Computed values

| compound | symmetry | system | theory | remark | result |
|---|---|---|---|---|---|
| K2FeO6I | Fm-3m, #225 | neutral V_I center, 40-atom supercell | r2SCAN meta-GGA | not the ground state | average nearest-neighbor outward relaxation at the defect site 0.362 Å; maximum host-atom displacement 0.362 Å |
| Ca2CoNiO2 | I-42m | - | MACE-MPA-0 (machine-learned potential) | - | isotropic aggregate VS 2.982 km s⁻¹; θD from elastic constants 393.9 K |
| Pb2SnSeTe2 | P3m1 | neutral Se-on-Sn antisite, 24-atom cell | r2SCAN meta-GGA | - | average nearest-neighbor outward relaxation at the defect site 0.074 Å; maximum host-atom displacement 0.242 Å |
| Lu2Te3 (001) | Fddd, #70 | 6.3 Å thick film | SOGGA | doubtful: it includes the strain energy of another functional's geometry | surface energy 0.48 J m-2 |
| SrMg6In2 | P4/mmm, #123 | - | r2SCAN meta-GGA | - | D_calc 3.325 g/cc; mean nearest-neighbour (NN) spacing 3.027 Å; cell parameter a 4.674 Å; c 10.59 Å; avg. distance from In to its 5 NNs 2.891 Å |
| La2Cu3GaGe4 | P-4m2, #115 | Pb_Ge center (site 1 of 3), 1-in-16 replacement | r2SCAN+SOC | - | energy of substitution 0.91 eV |
| MgY2Se3 | I4/mmm, #139 | - | r2SCAN+SOC | doubtful: it includes the strain energy of another functional's geometry | formation energy -1.81 eV atom⁻¹ |
| Hg3Zn5S5Se3 | P3m1, #156 | I_Se center (next to 4 Hg), 1-in-9 replacement | r2SCAN+D3(BJ) | doubtful: the moment doesn't fit the electron count, so bands are partly filled on this k-mesh | total spin magnetic moment of the cell 0.556 Bohr magnetons; highest spin moment of any atom 0.030 Bohr magnetons |
| Pd13Si2 | P-1, #2 | - | HSE06 hybrid DFT | doubtful: it includes the strain energy of another functional's geometry | formation energy -0.42 eV atom⁻¹ |
| Mg2Zn4S5Se | Cm, #8 | neutral Zn_Mg center (site 2 of 2), 36-atom supercell, elemental reference states | DFT-LDA | doubtful: it includes the strain energy of another functional's geometry | ΔEf 1.46 eV |
| Ti4AlSnC2 | P-6m2, #187 | neutral Ti_Sn center, 32-atom supercell | GGA-PBEsol | - | average DOS within approximately ±0.4 eV of the Fermi level 0.560 states/eV per atom |
| Hf2Ni2Ga | - | (101)-cut slab, thickness: approx. 12 Å, indexing: ordered cell | SG4 | - | WF 3.52 eV |
| AgHS (110) | Ama2, #40 | 8.6 Å thick film | DFT-LDA | doubtful: it includes the strain energy of another functional's geometry | surface energy 0.29 J m-2 |
| InGa4P4As (010) | Cm, #8 | 5.9 Å thick film | HISS+SOC | - | IP 5.98 eV |
| InClBr2 | P1, #1 | free-standing 2D crystal, 2-layer | HSE06+D3 | - | theoretical Eg (direct) 4.400 eV |
| monoclinic WO3 | P21/c | Zn substituting for W (site 2 of 2), 1 in 8 | GGA-PBEsol | doubtful | highest spin moment of any atom 0.798 Bohr magnetons |
| Mg4Rh3Ni | R-3m, #166 | neutral V_Rh center (8-fold site), 32-atom supercell | HISS | - | average DOS within approximately ±0.4 eV of the Fermi level 0.317 states/eV per atom |
| Pb2CdSe3 | P-3m1, #164 | neutral V_Se center (next to 6 Pb), 24-atom supercell | DSH | - | theoretical largest gap near EF 0.495 eV; theoretical HOMO-LUMO gap 0.495 eV |
| Ni5Co3Cu3 | Cm, #8 | - | GGA-PBEsol | - | net magnetization 0.70 μB per atom |
| BaSr (311) | Fd-3m, #227 | 11.5 Å thick film | GGA-PBEsol | - | average DOS within approximately ±0.2 eV of the Fermi level 1.509 states/eV per atom |
| 2H-TaSe2 | - | Pb_Ta center, x_Pb = 5.56% | r2SCAN+D3(BJ) | - | cell parameter a 3.475 Å; c 12.96 Å; mean dopant–neighbour distance over the 6 closest atoms 2.801 Å; relative change in volume per atom 1.498 % |
| WSi | P4/nmm | (110) surface, 11.2 Å film | GGA-PBEsol | - | average DOS within approximately ±0.2 eV of the Fermi level 0.454 states/eV per atom |
| IrCo6Ni5 | Cmmm, #65 | Ru_Co center (next to 4 Co, 2 Ir and 6 Ni), 1-in-18 replacement | r2SCAN+rVV10 | doubtful: it includes the strain energy of another functional's geometry | energy of substitution 0.53 eV |
| Mn3Zn2Ga2 (100) | C2/m, #12 | 9.0 Å thick film | GGA-PBEsol | - | mean nearest-neighbour (NN) spacing 2.519 Å; film thickness (nucleus to nucleus) 8.124 Å; minimum interatomic distance 2.502 Å |
| VMo3B4 | Pm | - | HSE06 hybrid DFT | - | average DOS within approximately ±0.4 eV of the Fermi level 0.380 states/eV per atom |
| SrTeO3 | P21/c, #14 | Bi_Te center, 1-in-8 replacement | GGA-PBEsol | - | energy of substitution 1.74 eV |
| V2MoMn | Fm-3m, #225 | Zn_Mn center, 1-in-8 replacement | r2SCAN meta-GGA | - | energy of substitution 0.47 eV |
| Cs2HgF5 | P4/mmm, #123 | - | GGA-PBEsol | - | average DOS within approximately ±0.4 eV of the Fermi level 0.443 states/eV per atom |
| Zr2S3Se | C2/m, #12 | - | r2SCAN+rVV10 | - | hole effective mass (harmonic mean over directions) 0.358 m₀ |
| Sr2Pd3ZnAl4 | P-4m2, #115 | - | HSE06 hybrid DFT | - | average DOS within approximately ±0.4 eV of the Fermi level 0.456 states/eV per atom |
| La8Si5As | I-4 | neutral Si vacancy (site 1 of 2), 28-atom cell, from the pure elements | HSE06 hybrid DFT | doubtful: it includes the strain energy of another functional's geometry | ΔEf 2.31 eV |
| Pd7AuAl8 | Cm, #8 | - | r2SCAN meta-GGA | - | formation energy -0.70 eV atom⁻¹ |